{"formula": "bare Si(100), with buckled dimers (p(2×2))", "case": "surface Si atom (bonded to 3 Si, and to Cl of the adsorbate; 0.6 Å below the adsorbate-free surface's top heavy atom) beside intact adsorbed SiMe2Cl2, coverage 0.85 per nm²", "xc": "HSE06 ΔSCF on r2SCAN+rVV10 geometries", "remark": "its lab check passed, but had no case like this; at best metastable, as a reacted form is lower", "Si 2p3/2 binding energy (referenced to the vacuum level of the adsorbate-free surface, calibrated to one measured line) [eV]": 105.19, "Si 2p3/2 chemical shift referenced to the substrate's own Si 2p3/2 line [eV]": 0.89}
{"formula": "amorphous SiO2 bearing 4.1 silicon-bound CH3 groups per square nanometer", "case": "surface Si atom (bonded to 3 O, and to O of the adsorbate; 1.2 Å below the adsorbate-free surface's top heavy atom) beside reacted RuO4 (turned into CH3O4Ru (with CH3 from the slab, on Si)), surface coverage 0.69 nm⁻²", "xc": "r2SCAN ΔSCF on r2SCAN+rVV10 geometries", "remark": "its lab check passed, but had no case like this; one small patch, and a learned potential made the glass; other products may be lower", "Si 2p3/2 binding energy (referenced to the vacuum level of the adsorbate-free surface, calibrated to one measured line) [eV]": 107.88, "Si 2p3/2 chemical shift referenced to the substrate's own Si 2p3/2 line [eV]": -0.20, "Si 2p3/2 CLS in the initial-state approximation, relative to the substrate peak [eV]": -0.15, "final-state component of the Si 2p3/2 CLS (referenced to the substrate line) [eV]": -0.05}